{"compound": "orthorhombic RhAl5Te3O18", "space_group": "Cmm2, orthorhombic", "method": "r2SCAN meta-GGA", "total magnetic moment per atom [μ_B/atom]": 0.0}
{"compound": "cubic PdHfGe", "space_group": "F-43m, cubic", "method": "r2SCAN meta-GGA", "cell volume per atom [Å³/atom]": 19}